formula & space group & system & theory & remark & result \\
\hline
clean Mo(110) surface & - & reaction Ru(tmm)(CO)3 → Ru(tmm)(CO)2* + CO* (Ru(tmm)(CO)3 = tricarbonyl(trimethylenemethane)ruthenium) at a full inhibitor layer of butylphosphonic acid (bound by BuPO3H2 → PC4H10O3* + ½ H2; 5.9 per nm²), less one molecule per cell,, at a gas pressure of 10 Pa, in a 1.54 nm² simulation cell & transition-state theory on r²SCAN+rVV10 & not checked against measurements; a structure isn't fully relaxed; from a constrained structure, not a true saddle; the final products' energy is unknown; the inhibitors move aside, over an unknown barrier; the reference layer relaxed to a lower form; with estimated vibrations & log10 of the site-normalized net reaction rate in s⁻¹ at 150 °C, with competing channels neglected -79.5; log10 of the site-normalized net reaction rate in s⁻¹ at 250 °C, with competing channels neglected -64.9; log10 of the site-normalized net reaction rate in s⁻¹ at 350 °C, with competing channels neglected -54.9 \\
β-Si₃N₄(0001) substrate with 6.0 OH sites/nm² and 6.0 NH sites/nm² & - & ordered monolayer of the silanetriol C11H26O3Si (O-H* + R-Si(OH)3 → O-Si(OH)2R* + H2O, R = undecyl), 2 molecules/nm², 1 per cell & r²SCAN+rVV10 on rev-vdW-DF2 geometries & this kind of calculation missed its lab check; such changes were mostly too negative; the silanes aren't cross-linked & work function shift ΔΦ on coating (vacuum-level step, excluding band bending) -0.26 eV \\
a-SiO₂ (4.1 OH/nm²) & - & - & r²SCAN on r²SCAN+rVV10 geometries & one small patch, and a learned potential made the glass; the surface is metastable, as it has a lower form & high-frequency relative permittivity in the thickness direction at mid-thickness of a thin slab 2.3 \\
In-Ga-Zn oxide (amorphous, 1:4:1 metal atomic ratio) & - & Ga atom (bonded to 6 O; 3.44 Å from the defect) at interstitial H (charge +1; as a hydroxyl; nearest metals In at 2.4 Å, Ga at 2.5 Å, Ga at 2.6 Å, Ga at 2.8 Å and Ga at 3.0 Å) & HSE06 on r²SCAN geometries & such values missed their lab check; a learned potential made the glass; the sign means little, as η is near 1 & gallium-71 quadrupolar coupling C_Q 12.3 MHz \\
gaseous pyridine & - & - & binary-encounter-Bethe (BEB) theory on Hartree-Fock orbitals with an ωB97M-V threshold & not checked against measurements & 10 eV total electron ionisation (EI) cross-section 0.0492 Å²; 12 eV total electron ionisation (EI) cross-section 0.593 Å²; 15 eV total electron ionisation (EI) cross-section 1.65 Å²; 20 eV total electron ionisation (EI) cross-section 3.90 Å²; 30 eV total electron ionisation (EI) cross-section 7.57 Å²; 50 eV total electron ionisation (EI) cross-section 10.9 Å² \\
indium incorporated at one Si lattice site 3.1 Å beneath the Si-terminated (111) surface of TiSi₂ (C54) & - & lattice parameters a < b < c & BEEF-vdW on rescaled rev-vdW-DF2 geometries & the same calculation in rev-vdW-DF2 missed its lab check on pure metals; the clean surface is partly reconstructed & reaction energy of In-for-Si substitution by InH₃ gas, with 3/2 H₂(g) and solid Si as by-products -0.27 eV; segregation energy relative to the equivalent site 4.4 Å below the surface (negative if this site is favored) -0.14 eV \\
reaction of [TeO(HO₂)₂(OH)₃]⁻ with H₂O₂ in water to give [TeO(HO₂)₃(OH)₂]⁻ and H₂O & - & ligand, in any protonation state: peroxide & ωB97M-V/SMD//B3LYP-D4 with 12 explicit outer waters & not checked against measurements, and ωB97M-V/SMD's mean absolute error on binding constants is 1.8 log units & logarithm of the equilibrium constant (log_10 K) at 25 °C -4.6; standard free energy of reaction (ΔG°_r, 25 °C) 26.4 kJ mol⁻¹ \\
Ag & Fm-3m & Sn on Ag's site at the intrinsic stacking fault on (111), relative to its site in the bulk & PBEsol on rescaled r²SCAN geometries (VASP) & not checked against measurements & segregation energy in a hexagonally stacked layer 1.2 Å from the fault centre -0.063 eV; site energy ΔE in a cubic (ABC) stacking environment, 3.6 Å from the central plane of the planar defect -0.027 eV \\
palladium boride (Pd₅B₂) & No. 15 & - & r²SCAN+rVV10//rev-vdW-DF2 & not checked against measurements; counts from a falsely ferromagnetic state of an element & free energy of formation at 200 °C from harmonic phonons -0.293 eV per atom; free energy of formation at 300 °C from harmonic phonons -0.296 eV per atom; free energy of formation at 400 °C from harmonic phonons -0.300 eV per atom \\
gaseous InH(NEtMe)⁺ & - & singlet, cation of: (ethylmethylamido)hydridoindium & ωB97X-D3(BJ) & - & Hirshfeld charge of the indium atom 0.87 e; Hirshfeld atomic charge of the terminal H on the In centre -0.02 e; q_Hirshfeld(NEtMe) 0.15 e \\
HfCl₄ on GaN(101̄0) (F on every top Ga, H on every top N, one each) & - & coverage 1.01 × 10¹⁴ cm⁻², molecular state & r²SCAN+rVV10 & at best metastable, as a reacted form is lower in r2SCAN+rVV10 & deformation energy of the surface 0.25 eV; energy cost of distorting the adsorbate from its free geometry to its adsorbed geometry 0.87 eV; interaction term of the adsorption energy, with adsorbate and surface in their deformed geometries -2.80 eV; adsorption energy contribution from nonlocal vdW correlation -0.49 eV; zero-point vibrational energy difference upon adsorption 0.02 eV; ω_max of the adsorbate (harmonic) 386 cm^-1 \\
SnS-structured SnS in the monolayer limit & - & biaxial strain: -1%, starting geometry for relaxation: polar & GGA-PBEsol & not checked against measurements & E_VBM − E_vac (top side) -4.402 eV; conduction-band minimum (CBM) measured from the upper-surface vacuum level -3.173 eV \\